{"formula": "(100)-oriented tetragonal Fe3Ni3Pt surface", "sg": "I4mm", "case": "t_film = 6.4 Å", "xc": "DFT (PBEsol)", "remark": "doubtful: the cell's symmetry or starting geometry may have kept it from a lower structure", "surface formation energy [J/m2]": 2.5}